Computed values

With PET-OMat-S (machine-learned potential), we obtain for Ta2Pd4Ag3 (C2/m) a Hill shear modulus of 61.00 GPa, an isotropic Young's modulus in the Voigt–Reuss–Hill (VRH) scheme of 163.2 GPa, a Poisson's ratio νH in the Hill approximation of 0.337, a polycrystalline longitudinal sound velocity of 4.436 km s⁻¹, a transverse sound velocity vt of the polycrystalline aggregate of 2.198 km s⁻¹ and a Debye characteristic temperature from elastic data of 290.1 K.